First-principles data

DFT (r2SCAN) predicts that Rh<sub>5</sub>Ga<sub>2</sub>Sn intermetallic [Pbam] (remark: the crystal is unstable) has an energy required to release solid Ga of 0.76 eV per atom.